hexagonal La2O3 (P-3m1), Zr on La's site next to interstitial O, charge 0, spin 1/2, about Cs symmetry, nucleus: O with 1 Zr at 2.02 Å, 1 O at 2.12 Å and 2 La at 2.47 Å, part of the defect, 2.12 Å from the atom with the most spin by PBEsol on HSE06 geometries (remark: this charge is never the stable one) → isotropic part of the ¹⁷O hyperfine tensor -54.8 MHz, anisotropic ¹⁷O hyperfine coupling constant b (A∥ = a + 2b) -65.0 MHz, CQ(¹⁷O) -7.12 MHz, Voronoi atomic spin population ρ 0.427 electrons
the gas-phase protolysis Ru(C2H5)Cp(CO)2 + HBr → RuCpBr(CO)2 + C2H6 by PW6B95-D3(BJ)//ωB97X-D3(BJ) (remark: the same calculation in ωB97M-V missed its lab check on transition metals' reaction enthalpies) → H(products) − H(reactants) at 298 K -126.8 kJ mol⁻¹
the reaction CH3CH2C* → CH3CHC* + H* on Al-terminated Ni2Al3(10-11) by RPBE//rev-vdW-DF2 (remark: not checked against measurements) → reaction energy for separately adsorbed reactants and products 0.35 eV
RuTi (Pm-3m, no. 221), vacancy-mediated Nb diffusion, at a Ru lattice site with a paired Ru vacancy, rich limits bounded by the pure elements or by spontaneously forming vacancies, no competing compounds included by RPBE on r2SCAN geometries (remark: the same calculation in r2SCAN missed its lab check; a structure wasn't relaxed in its final electronic state; an upper bound; diffusion in real samples may be far faster) → activation energy of diffusion with equilibrium vacancies, Ru-rich 6.40 eV, activation energy of diffusion with equilibrium vacancies, Ti-rich 4.92 eV
CoFe (equiatomic iron-cobalt) (Pm-3m, no. 221), tensile loading in the [111] direction, uniaxial stress state by DFT (r2SCAN) (remark: not checked against measurements; in PBEsol an instability sets in before the peak) → engineering tensile strain at peak stress 27.5 %
m-zirconia, C-on-O substitution, 4-coordinate O site, mean O–Zr bond length 2.21 Å, spin-only moments 1 μB (charge +1) and 0 μB (charge 0), charge +1 in a higher-lying local minimum by hybrid DFT (HSE06) (remark: one charge is never the lowest (negative U); the host also self-traps holes; such barriers missed their lab check, and real ones can be far lower) → classical barrier to hole trapping by the defect in charge state 0, from configuration-coordinate curves 0.66 eV, Marcus barrier for valence-band hole capture by the 0 charge state 0.63 eV
Si2CN4 (silicon carbodiimide nitride) (Aea2, no. 41), Pd in an interstitial position by r2SCAN with HSE06 band edges (remark: a lower state may be missing; less sure for a partly filled d or f shell; the host's gap may be too narrow) → transition level ε(0/+1) measured from the VBM 2.30 eV, donor ionization energy (0/+1) 3.48 eV
Ti_W point defect in suspended monolayer 2H-WTe2 by r2SCAN+rVV10 with spin–orbit coupling (remark: such values missed their lab check) → acceptor ionization energy (-1/0) 0.36 eV, transition level ε(-1/0) measured down from the CBM 0.49 eV, vacuum-aligned ε(0/-1) -4.23 eV, transition level ε(-2/-1) measured from the VBM 0.97 eV, transition level ε(-2/-1) measured down from the CBM -0.12 eV, vacuum-aligned ε(-1/-2) -3.62 eV
a-In–Ga–Zn–O with cation ratio In:Ga:Zn = 4:1:1, O atom (bonded to 3 In and 1 Zn; to 3 In and 2 Zn without the defect; 3.38 Å from the defect) at interstitial H (charge -1; as a hydroxyl; nearest metals Zn at 2.5 Å, In at 2.5 Å, In at 2.7 Å, In at 2.8 Å and In at 3.0 Å) by DFT (r2SCAN) (remark: not checked against measurements; a learned potential made the glass; metals trap two of the electrons, and in HSE06 such forms are almost never as stable as charge +1; includes a lasting rearrangement of the glass; without the cell's charged background, about 0.2 eV higher per unit of positive charge; with the core hole its sign may differ) → O 1s binding energy shift without final-state effects, relative to the O average in the defect-free film -0.27 eV, O 1s binding energy shift in the initial-state approximation, relative to the same atom without the defect -0.22 eV
F on O's site in amorphous In2O3, at an O site originally bonded to In at 2.12 Å, In at 2.12 Å, In at 2.18 Å, In at 2.25 Å by DD-PBE0 (remark: a learned potential made the glass; not checked against measurements; one site in one model) → Fermi level, counted upwards from the conduction band minimum, at which the ion takes two electrons and parts into a neutral O vacancy and a distant ion (charge +1) 0.78 eV
SiH4* → SiH3* + H* on Co/Si-terminated CoSi(100) with 1.9 Cp/nm² preadsorbed, 1.56 nm² surface supercell by r2SCAN+rVV10//rev-vdW-DF2 (remark: not checked against measurements; the slab's lower magnetic state isn't used) → reaction energy for separately adsorbed reactants and products -0.50 eV
gaseous Hf(SiCl3)(NMe2)2, name: bis(dimethylamido)(trichlorosilyl)hafnium by ωB97M-V//ωB97X-D3(BJ) (remark: not checked against measurements) → adiabatic ionisation energy to the rearranged cation 4.98 eV
a-InGaO (In:Ga = 1:5), O atom (bonded to 1 In and 2 Ga; to 2 In and 1 Ga without the defect; 3.46 Å from the defect) at interstitial H (charge -1; as a hydroxyl; nearest metals Ga at 2.4 Å, In at 2.6 Å, Ga at 2.6 Å, Ga at 2.9 Å and In at 3.2 Å) by LAK on r2SCAN geometries (remark: such values missed their lab check; a learned potential made the glass; metals trap two of the electrons, and in HSE06 such forms are almost never as stable as charge +1; includes a lasting rearrangement of the glass) → C_Q(¹⁷O) 3.33 MHz
isolated NO molecule on unsupported graphene with a V6 pore (one hexagon removed) lined by 6 O atoms in place of C, in its physisorption well on the way out by r2SCAN+rVV10 → center-of-mass distance from the midplane of the sheet 1.90 Å, in-plane distance from the molecule's centre of mass to the defect centre 0.01 Å, angle between the line from the molecule's N to its O and the normal that points away from the sheet 179 degrees, Bader charge of the molecule -0.01 e, shortest O(molecule)–O(sheet) distance 3.11 Å, r_NO of the molecule 1.158 Å
Sn_5/TiC(100) (clean surface), non-reacted adsorption configuration by DFT (PBEsol) (remark: the same calculation in r2SCAN+rVV10 missed its lab check; a larger cell may hold a lower, longer shape) → energy change on going from the flat-lying to the heaped or upright form 1.19 eV
bare GaAs(110), surface As atom (bonded to 3 Ga, and to C of the adsorbate; 0.5 Å below the adsorbate-free surface's top heavy atom) beside intact adsorbed hexafluorobutadiene, coverage 0.74 per nm² by r2SCAN ΔSCF on r2SCAN+rVV10 geometries (remark: its lab check passed, but had no case like this) → ΔEB(As 3d5/2) relative to the substrate line 0.75 eV, As 3d5/2 BE shift from the substrate line (initial-state part only) 0.38 eV, final-state contribution to the As 3d5/2 core-level shift relative to the substrate peak 0.37 eV
Ni3Si (Pm-3m), Co on Ni's site by DFT (r2SCAN) → Bader charge on Co -0.03 e, magnetic moment on the Co atom 1.18 μB, relaxation volume 0.4 Å³, shortest Co-Si interatomic distance 2.44 Å, shortest Co-Ni interatomic distance 2.45 Å
dimerized Si(100) slab (2×1 reconstruction, one terminal H per dimer atom), band of the umbrella of CH3 bonded to Si (3 modes per cell) at the reacting site after the step Si-H* + SiMe3(NMe2) → Si-SiMe3* + HNMe2, 1.2 nm² supercell by r2SCAN+rVV10 (remark: not checked against measurements; the product may have lower forms) → absolute IR intensity A per cell (E-field perpendicular to the surface) 7.3 km/mol
rutile titanium dioxide (P42/mnm, no. 136), Os-on-Ti substitution, spin-polarized, total moment 2 μB at charge state 0 and 1 μB at charge state -1 by DFT (r2SCAN) (remark: depends on the cell's size; the host also self-traps holes; from an extrapolated curve; such barriers missed their lab check, and real ones can be far lower) → Marcus barrier for valence-band hole capture by the -1 charge state 1.30 eV
ZrSiO4 (zirconium silicate) (I41/amd, no. 141), P–vacancy complex (P_Si–V_Zr), C1 geometry, q = -1 by PBEsol at r2SCAN's lattice → average P–O bond length over 2 bonds to the defect P 1.517 Å, oxygen–oxygen bond distance in the defect centre 1.473 Å
reaction Ir(EtCp)(cod)* → Ir(EtCp)* + cod* on Ir(111) precovered with 3.7 NH per nm², 1.61 nm² cell, cod: 1,5-cyclooctadiene by RPBE//rev-vdW-DF2 (remark: the layer has a lower arrangement that the search missed; the search may have missed a lower arrangement of the layer; only an estimate, as no saddle converged; DFT didn't follow the whole path; the reactant is unbound in this method, so this means little) → activation barrier relative to the adsorbed reactant 3.26 eV
a-In–Ga–Zn–O with cation ratio In:Ga:Zn = 2:1:3, O atom (bonded to 3 In and 1 Zn; 2.71 Å from the defect) at an O vacancy (charge +2; the missing O was bonded to 2 In and 2 Zn; nearest metals Zn at 1.8 Å, In at 2.6 Å, Zn at 2.6 Å, In at 2.7 Å and In at 3.4 Å) by DFT (r2SCAN) (remark: such values missed their lab check; a learned potential made the glass; includes a lasting rearrangement of the glass) → C_Q(¹⁷O) 1.65 MHz, quadrupole asymmetry parameter η 0.39
MoP (P-6m2), free-standing 1.13 nm thick (11-20) film, 7 atomic layers, with 5.6 O atoms/nm² adsorbed in an ordered layer on the top face, 300 K, current along [1-100] by PBEsol on rescaled r2SCAN geometries (remark: not checked against measurements; functionals differ widely on its moments; for the clean film: very sensitive to the Fermi level) → ballistic conductance normalised by that of the bare film for the same transport direction 1.09
(-111) surface of monoclinic HfO2, hydroxylated with 2.3 terminal and 2.3 bridging OH groups per nm², after exchange of OH for F at 3.1 per nm², recoil ejection of Hf from the surface, kick along the outward normal to the Hf atom, which has 6 Hf-O and 1 Hf-F bonds to the surface and lies 2.01 Å below the highest atom, 1.31 nm² cell at 0 K, one trajectory after a recoil of 24.01 eV, the departing fragment being the kicked atoms with any ligands that hung on them, less any that have broken away by r2SCAN molecular dynamics → μ of the departing fragment within its integration spheres at 124.3 fs 0.00 μB, μ of the departing fragment within its integration spheres at 163.87 fs 0.00 μB, μ of the departing fragment within its integration spheres at 193.87 fs 0.00 μB, μ of the departing fragment within its integration spheres at 225.98 fs 0.00 μB
a-GaZnO (Ga:Zn = 1:1), O atom (bonded to 2 Ga and 1 Zn; 1.71 Å from the defect) at interstitial H (charge +1; as a hydroxyl; nearest metals Zn at 2.3 Å, Ga at 2.6 Å, Ga at 2.6 Å, Zn at 2.6 Å and Zn at 2.7 Å) by DFT (r2SCAN) (remark: such values missed their lab check; a learned potential made the glass) → C_Q(¹⁷O) 4.75 MHz, quadrupole asymmetry parameter η 0.43
P21/c monoclinic phase of ZrO2 with Ga dopants on 3.12% of cation sites and V co-dopants on 3.12%, zero pressure, one Zr30GaVO64 SQS by hybrid DFT (HSE06) (remark: not checked against measurements) → theoretical energy gap (counting any defect levels) 3.52 eV
gaseous MoO2, name: molybdenum dioxide by binary-encounter-Bethe (BEB) theory on G0W0 levels//ωB97X-D3(BJ) (remark: not checked against measurements) → total electron impact ionisation cross-section at 10 eV 0.172 Å², total electron impact ionisation cross-section at 12 eV 0.518 Å², total electron impact ionisation cross-section at 15 eV 1.58 Å², total electron impact ionisation cross-section at 20 eV 3.45 Å², total electron impact ionisation cross-section at 30 eV 5.82 Å², total electron impact ionisation cross-section at 50 eV 7.85 Å²
pre-reaction complex of the gas-phase protolysis Al(OH)2F + H2O → Al(OH)3 + HF, spin-zero state by ωB97X-D3(BJ) → relative entropy at 298 K and 1 bar (vs. separated reactants) -135.1 J/(mol K), overall charge on the first reactant's atoms by Hirshfeld (stockholder) partitioning -0.29 e
intermediate formed when Ta(CH3O)5 undergoes gas-phase ligand exchange with AlCl3 to yield Ta(CH3O)4Cl and Al(CH3O)Cl2, singlet state, old and new bonds both present by r2SCAN-D4//ωB97X-D3(BJ) (remark: not checked against measurements) → H_rel (298 K, separated reactants as zero) -206.1 kJ mol⁻¹
the reaction SiH3N(CH3)2* → SiH2N(CH3)2* + H* on Si-terminated tetragonal WSi2(112) precovered with 9.6 CO per nm², 1.24 nm² cell by RPBE//rev-vdW-DF2 (remark: the surface itself rearranges; the layer rearranges into a lower form than its reference; an adsorbed state may be short-lived; the layer has a lower arrangement that the search missed; the barrier may be far too high, as the path may not begin at the reactant's lowest pose; the saddle has no imaginary mode on a rigid slab; counts from the reactant's rearranged layer; the search may have missed a lower arrangement of the layer; may include a further rebuilding of the surface; the layer is metastable; the reactant is unbound in this method, so this means little) → activation barrier relative to the adsorbed reactant 0.84 eV
Nb(110) at a terrace loading of 0.8 F/nm², etch step *NbO + *F → NbOF(g) (the Nb is an adatom, and takes F from the terrace), surface unit cell of 1.23 nm² by RPBE//r2SCAN+rVV10 (remark: not checked against measurements; its electronic state is in doubt) → reaction energy to the adsorbed products, before desorption -0.36 eV
an O vacancy with added NH near the interface of monoclinic HfO2(001) on amorphous SiO2, 0.2 Å into the monoclinic HfO2 from interface 1 by HISS (remark: one site in one model; a metastable level in HSE06; involves a charge at which the stack's own anions bond to each other; the same calculation in HSE06 missed its lab check) → (+2/+1) charge transition level above the VBM of monoclinic HfO2 1.76 eV